{"formula": "pentasodium aluminate", "sg": "Pmmn, no. 59", "xc": "DFT (r2SCAN)", "enthalpy of formation [eV atom⁻¹]": -1.98}